Ba2AgIrS4 (space group Amm2), 2 + 2 superlattice by PET-MAD-S 1.6 (machine-learned potential) => GH 17.35 GPa, Young's modulus E in the Hill approximation 45.88 GPa, Poisson's ratio from the Hill-averaged bulk and shear moduli 0.322, polycrystalline longitudinal sound velocity 3.418 km s⁻¹, isotropic aggregate VS 1.751 km s⁻¹, θD from elastic constants 197.7 K
tetragonal Ta2Ti2WRu3 (space group P4/mmm, No. 123), 4/4 superlattice by PET-MAD-S 1.6 (machine-learned potential) => GH 80.71 GPa, Young's modulus E in the Hill approximation 210.5 GPa, elastic stiffness c11 297.8 GPa, elastic stiffness c12 115.8 GPa, elastic stiffness c13 115.6 GPa, elastic stiffness c33 320.3 GPa
Au2ZnGeTe4 (space group I-4) by PET-OMat-S (machine-learned potential) => GH 17.58 GPa, Young's modulus E in the Hill approximation 46.60 GPa, elastic stiffness c11 60.44 GPa, elastic stiffness c12 37.68 GPa, elastic stiffness c13 36.98 GPa, elastic stiffness c33 56.41 GPa
rhombohedral Pt2Cu3Ag3 (space group R-3m, No. 166), 1/1 superlattice by PET-OMat-S (machine-learned potential) => GH 43.83 GPa, Young's modulus E in the Hill approximation 119.0 GPa, Poisson's ratio from the Hill-averaged bulk and shear moduli 0.357, polycrystalline longitudinal sound velocity 3.980 km s⁻¹, isotropic aggregate VS 1.875 km s⁻¹, θD from elastic constants 254.4 K
rhombohedral zirconium diselenide (space group R3m, No. 160) by r²SCAN+rVV10 => GH 19.26 GPa, Young's modulus E in the Hill approximation 49.13 GPa, elastic stiffness c11 123.2 GPa, elastic stiffness c12 45.07 GPa, elastic stiffness c13 7.96 GPa, elastic stiffness c33 35.25 GPa
tetragonal Ta4V2FeRu (space group P4/mmm, No. 123), 1/1 superlattice by PET-OMat-S (machine-learned potential) => GH 78.55 GPa, Young's modulus E in the Hill approximation 209.3 GPa, elastic stiffness c11 308.8 GPa, elastic stiffness c12 162.0 GPa, elastic stiffness c13 149.2 GPa, elastic stiffness c33 332.2 GPa
orthorhombic AgSbSe (space group Pnma, No. 62) by PET-OMat-S (machine-learned potential) => GH 10.27 GPa, Young's modulus E in the Hill approximation 28.14 GPa, ω_max(Γ) of the simulation cell 214.6 cm⁻¹, Poisson's ratio from the Hill-averaged bulk and shear moduli 0.370, polycrystalline longitudinal sound velocity 2.969 km s⁻¹, isotropic aggregate VS 1.347 km s⁻¹
trigonal ordered Zr0.5Ti0.5MoMgC (space group P3m1, No. 156), 1/1 superlattice by PET-OMat-S (machine-learned potential) => GH 56.01 GPa, Young's modulus E in the Hill approximation 141.5 GPa, ω_max(Γ) of the simulation cell 635.9 cm⁻¹, Poisson's ratio from the Hill-averaged bulk and shear moduli 0.264, polycrystalline longitudinal sound velocity 5.701 km s⁻¹, isotropic aggregate VS 3.231 km s⁻¹
SnGeSe4 (space group P2221), 2 + 2 superlattice by MACE-MPA-0+D3(BJ) (machine-learned potential) => GH 12.99 GPa, Young's modulus E in the Hill approximation 33.12 GPa, Poisson's ratio from the Hill-averaged bulk and shear moduli 0.275, polycrystalline longitudinal sound velocity 2.886 km s⁻¹, isotropic aggregate VS 1.609 km s⁻¹, θD from elastic constants 175.7 K
orthorhombic Co2ZrSiGe (space group Cmmm, No. 65), 1/1 superlattice by MACE-MPA-0 (machine-learned potential) => GH 88.82 GPa, Young's modulus E in the Hill approximation 230.0 GPa, Poisson's ratio from the Hill-averaged bulk and shear moduli 0.295, polycrystalline longitudinal sound velocity 6.469 km s⁻¹, isotropic aggregate VS 3.490 km s⁻¹, θD from elastic constants 480.0 K
BaCuSb (space group P63/mmc) by SOGGA => GH 32.39 GPa, Young's modulus E in the Hill approximation 80.52 GPa, elastic stiffness c11 108.9 GPa, elastic stiffness c12 34.09 GPa, elastic stiffness c13 32.21 GPa, elastic stiffness c33 67.45 GPa
MnCu4ZnIn2 (space group P4/mmm) by MACE-MPA-0 (machine-learned potential) (remark: doubtful: it relaxed to a cell whose proportions differ from the given one's by over 8%) => GH 27.56 GPa, Young's modulus E in the Hill approximation 75.96 GPa, elastic stiffness c11 158.9 GPa, elastic stiffness c12 48.80 GPa, elastic stiffness c13 100.5 GPa, elastic stiffness c33 119.7 GPa
rhombohedral ordered Hg0.5Cd0.5S0.5Se0.5 (space group R3m, No. 160) by MACE-MPA-0 (machine-learned potential) => GH 13.09 GPa, Young's modulus E in the Hill approximation 35.68 GPa, elastic stiffness c11 65.35 GPa, elastic stiffness c12 33.34 GPa, elastic stiffness c13 29.89 GPa, elastic stiffness c33 72.92 GPa
orthorhombic Mn2CoNiSi2 (space group Pmc21, No. 26), 1/1 superlattice by PET-OMat-S (machine-learned potential) => GH 84.30 GPa, Young's modulus E in the Hill approximation 214.2 GPa, ω_max(Γ) of the simulation cell 423.3 cm⁻¹, Poisson's ratio from the Hill-averaged bulk and shear moduli 0.270, polycrystalline longitudinal sound velocity 6.387 km s⁻¹, isotropic aggregate VS 3.584 km s⁻¹
anatase titania (space group I41/amd, No. 141) by DFT (PBEsol) => GH 57.51 GPa, Young's modulus E in the Hill approximation 156.7 GPa, elastic stiffness c11 358.0 GPa, elastic stiffness c12 153.8 GPa, elastic stiffness c13 148.8 GPa, elastic stiffness c33 192.1 GPa; vs measured: TiO2 (phase not stated): Young's modulus 290 GPa (ceramic); TiO2 (tetragonal): shear modulus 113 GPa (293 K, polycrystal average from single-crystal data)
fluorite-type stannic oxide by PET-OMat-S (machine-learned potential) => GH 44.00 GPa, Young's modulus E in the Hill approximation 121.8 GPa, elastic stiffness c11 433.6 GPa, elastic stiffness c12 45.90 GPa, elastic stiffness c44 4.67 GPa, Poisson's ratio from the Hill-averaged bulk and shear moduli 0.384; vs measured: SnO2 (P42/mnm): shear modulus 101.7 GPa, Young's modulus 263 GPa (298 K), Poisson's ratio 0.29 (298 K)
Ta2MoFe (space group P4/mmm) by MACE-MPA-0 (machine-learned potential) => GH 99.92 GPa, Young's modulus E in the Hill approximation 266.4 GPa, elastic stiffness c11 473.8 GPa, elastic stiffness c12 164.9 GPa, elastic stiffness c13 165.2 GPa, elastic stiffness c33 458.7 GPa
monoclinic ordered Si0.5Ge0.5S2 (space group Pc, No. 7), 2/2 superlattice by PET-OMat-S (machine-learned potential) => GH 15.61 GPa, Young's modulus E in the Hill approximation 37.68 GPa, Poisson's ratio from the Hill-averaged bulk and shear moduli 0.207, polycrystalline longitudinal sound velocity 4.035 km s⁻¹, isotropic aggregate VS 2.454 km s⁻¹, θD from elastic constants 278.1 K
AlGaN2 (space group P3m1), 3 + 3 superlattice by hybrid DFT (HSE06) => GH 123.7 GPa, Young's modulus E in the Hill approximation 311.1 GPa, Poisson's ratio from the Hill-averaged bulk and shear moduli 0.258, hardness (Vickers, empirical estimate) 18.68 GPa, polycrystalline longitudinal sound velocity 8.916 km s⁻¹, isotropic aggregate VS 5.093 km s⁻¹
monoclinic ordered IrSnSe0.5S0.5 (space group Pc, No. 7), 2/2 superlattice by PET-OMat-S (machine-learned potential) => GH 67.17 GPa, Young's modulus E in the Hill approximation 169.5 GPa, ω_max(Γ) of the simulation cell 369.9 cm⁻¹, Poisson's ratio from the Hill-averaged bulk and shear moduli 0.261, polycrystalline longitudinal sound velocity 4.533 km s⁻¹, isotropic aggregate VS 2.576 km s⁻¹
tetragonal LaYCd6 (space group P4/nmm, No. 129), 2/2 superlattice by DFT (PBEsol) => GH 25.17 GPa, Young's modulus E in the Hill approximation 66.90 GPa, Poisson's ratio from the Hill-averaged bulk and shear moduli 0.329, polycrystalline longitudinal sound velocity 3.479 km s⁻¹, isotropic aggregate VS 1.756 km s⁻¹, θD from elastic constants 206.3 K
tetragonal Bi2VSbO8 (space group I-4, No. 82), 1/1 superlattice by SevenNet-l3i5 (machine-learned potential) => GH 23.19 GPa, Young's modulus E in the Hill approximation 65.30 GPa, ω_max(Γ) of the simulation cell 733.1 cm⁻¹, Poisson's ratio from the Hill-averaged bulk and shear moduli 0.408, polycrystalline longitudinal sound velocity 4.524 km s⁻¹, isotropic aggregate VS 1.781 km s⁻¹
tetragonal ordered Fe2NiAl0.5Ga0.5 (space group P-4m2, No. 115), 1/1 superlattice by PET-OMat-S (machine-learned potential) => GH 79.58 GPa, Young's modulus E in the Hill approximation 206.1 GPa, Poisson's ratio from the Hill-averaged bulk and shear moduli 0.295, polycrystalline longitudinal sound velocity 5.954 km s⁻¹, isotropic aggregate VS 3.211 km s⁻¹, θD from elastic constants 469.2 K
monoclinic ordered KSn0.5Ge0.5As0.5Sb0.25P0.25 (space group Cm, No. 8), 1/1 superlattice by SevenNet-l3i5 (machine-learned potential) => GH 10.04 GPa, Young's modulus E in the Hill approximation 25.88 GPa, ω_max(Γ) of the simulation cell 248.6 cm⁻¹, Poisson's ratio from the Hill-averaged bulk and shear moduli 0.289, polycrystalline longitudinal sound velocity 3.020 km s⁻¹, isotropic aggregate VS 1.646 km s⁻¹